PbSi<sub>6</sub>CGe<sub>6</sub> (No. 8), (001) plane strained biaxially by +0.5%; PBEsol; energy relative to the unstrained cell: 0.527 meV/atom; mean in-plane stress, positive in tension: 0.866 GPa
Mg-Pd-Au compound MgPdAu<sub>6</sub> (No. 139), (001) plane strained biaxially by -0.8%; PBEsol (remark: doubtful); energy relative to the unstrained cell: 0.797 meV/atom
Ag<sub>2</sub>CaSiS<sub>4</sub> (No. 31), (001) plane strained biaxially by +1.5%; SevenNet-0 (machine-learned potential); energy relative to the unstrained cell: 1.736 meV/atom; mean in-plane stress, positive in tension: 0.786 GPa
infinite-layer LaNiO<sub>2</sub>, +2.4% [001] uniaxial strain; MACE-MPA-0 (machine-learned potential); energy relative to the unstrained cell: 2.716 meV/atom; uniaxial stress, positive in tension: 2.297 GPa
Pb2CdSnS4 (P4mm), +1.5% biaxial strain in the (001) plane; PBEsol; energy relative to the unstrained cell: 4.368 meV/atom; mean in-plane stress, positive in tension: 2.033 GPa
scheelite-type YVO4 (I41/a), -4.5% uniaxial strain along [001], other dimensions held; r2SCAN; energy relative to the unstrained cell: 19.38 meV/atom; uniaxial stress, positive in tension: -11.76 GPa
lithium hexafluoromolybdate(IV) (Li<sub>2</sub>MoF<sub>6</sub>) (No. 149), (0001) plane strained biaxially by -0.5%; PET-OMat-S (machine-learned potential); energy relative to the unstrained cell: 0.165 meV/atom; mean in-plane stress, positive in tension: -0.448 GPa
tetragonal zircon BiVO4 (I41/amd), +0.75% uniaxial strain along [001]; PBEsol; energy relative to the unstrained cell: 0.515 meV/atom; uniaxial stress, positive in tension: 1.603 GPa
Ba3SrCu4O8 (Cm), +3% biaxial strain in the (010) plane, other dimensions held; MACE-MPA-0 (machine-learned potential); energy relative to the unstrained cell: 16.63 meV/atom; mean in-plane stress, positive in tension: 4.913 GPa
Ga3AlTeSe3 (P3m1), +1.5% biaxial strain in the (0001) plane, other dimensions held; rev-vdW-DF2; energy relative to the unstrained cell: 3.470 meV/atom; mean in-plane stress, positive in tension: 1.460 GPa
Ti<sub>3</sub>TaC<sub>3</sub> (titanium tantalum carbide) (No. 63), (010) in-plane biaxial strain of +1.6%, no out-of-plane cell relaxation; r2SCAN (remark: doubtful); energy relative to the unstrained cell: 10.32 meV/atom
barium tetragermanate (BaGe<sub>4</sub>O<sub>9</sub>) (No. 150), (11-20) plane strained biaxially by +1.6%; rigid-ion Morse (force field); energy relative to the unstrained cell: 3.348 meV/atom; mean in-plane stress, positive in tension: 2.377 GPa